crystal & space group & system & theory & result \\
\hline
Al4As3Ga2P3 & Pmm2, No. 25 & - & DFT-r2SCAN & harmonic average of the effective mass of holes over crystal directions 0.290 mₑ \\
ordered Rb0.5K1.5NaAs & P3m1, No. 156 & uniaxial strain ∥ [11-20]: -3% & N12-SX & theoretical VBM–CBM gap 0.6 eV \\